First-principles data

When Ca2(PF6)2ClF (space group P-1) is calculated with DFT (PBEsol), the energy of Ce³⁺'s relaxed 5d level is 4.29 eV.

When CaBe2(PO4)2 (space group P2_1/c, No. 14) is calculated with DFT (PBEsol), the energy of Ce³⁺'s relaxed 5d level is 3.84 eV.